{"compound": "PtNiCuAl3", "space_group": "P3m1", "system": "+2.4% uniaxial strain along [1-100]", "method": "HSE", "cell volume per atom [Å3/atom]": 13.2}
{"compound": "rhombohedral MgSnTe₂", "space_group": "R-3m", "system": "at 1.5 GPa", "method": "r²SCAN", "cell volume per atom [Å3/atom]": 28.6}
{"compound": "LN-type ZnTiO₃", "method": "r2SCAN+D3(BJ)-ATM", "cell volume per atom [Å3/atom]": 10.2}
{"compound": "tetragonal ZrVZn", "space_group": "P4/nmm", "system": "at 2.5 GPa", "method": "r²SCAN", "cell volume per atom [Å3/atom]": 16.4}
{"compound": "rhombohedral CrPdFeNi₃", "space_group": "R3m", "method": "GGA-PBEsol", "remark": "not the ground state", "cell volume per atom [Å3/atom]": 11.9}
{"compound": "orthorhombic SnGeO₄", "space_group": "Pmmm", "system": "+4.5% [100] uniaxial strain", "method": "rigid-ion Morse (force field)", "cell volume per atom [Å3/atom]": 10.9}
{"compound": "Hf2CrN3", "space_group": "Immm", "method": "HSE", "cell volume per atom [Å3/atom]": 11.0}
{"compound": "orthorhombic Ca₂MgIn₃Zn₄", "space_group": "C222", "method": "DFT-LDA", "cell volume per atom [Å3/atom]": 20.9}